Calculated properties

Compound & Symmetry & Functional & Result \\
\hline
PdBi & P6$_3$/mmc & r²SCAN & magnetization M 0.00 Bohr magnetons per atom \\
Tb$_2$MgCu$_6$Al$_9$ & P6/mmm & r²SCAN & resistivity ρ at 300 K 14.1 micro-ohm cm \\